Calculated properties

Calculations on orthorhombic Ta2TiSi6 (#21) with PBEsol yield a lattice constant a of 4.728 Å, a lattice constant b of 8.219 Å, a lattice constant c of 6.553 Å, a density of 7.541 g/cm³, a mean distance to the nearest neighbour of 2.554 Å and a shortest distance from Ta to its first shell of neighbours of 2.603 Å.
Calculations on tetragonal RhCuAl4 (#123) (at 9 GPa) with PBEsol yield a lattice constant a of 4.119 Å, a lattice constant c of 5.390 Å, a density of 4.983 g/cm³, a mean distance to the nearest neighbour of 2.458 Å, a shortest distance from Al to its first shell of neighbours of 2.456 Å and a longest distance from Al to its first shell of neighbours of 2.912 Å.